{"compound": "gamma′-Ni₃Al", "space_group": "Pm3̄m", "method": "WC", "net magnetic moment [μB/atom]": 0.18, "measured": "saturation moment per atom 0.0575 μB (L12)"}
{"compound": "L12 Ni₃Mn", "space_group": "Pm3̄m", "method": "AM05", "net magnetic moment [μB/atom]": 1.05, "measured": "saturation moment per atom 1.1 μB (Cu3Au(L1_2) type, ordered, extrapolated to 0 K, highest reported value)"}
{"compound": "rock salt CrN", "method": "DFT-PBE", "remark": "not the ground state", "net magnetic moment [μB/atom]": 1.23}
{"compound": "LaMnPO", "space_group": "P4/nmm", "system": "at 4 GPa", "method": "optB88-vdW+U", "net magnetic moment [μB/atom]": 0.00}
{"compound": "Gd3In2As4", "space_group": "Pnnm", "method": "PBE+U", "net magnetic moment [μB/atom]": 0.00}
{"compound": "Nb4VN5", "space_group": "C2/m", "method": "DFT-PBE", "remark": "not the ground state", "net magnetic moment [μB/atom]": 0.03}
{"compound": "Al13 Mn2 Nb3", "space_group": "Cmmm", "method": "DFT-PBE", "net magnetic moment [μB/atom]": 0.21}
{"compound": "Co2 Mo1 Ta4 W1", "space_group": "P4/mmm", "system": "+1.5% isotropic strain within the (110) plane", "method": "DFT-PBE", "net magnetic moment [μB/atom]": 0.26}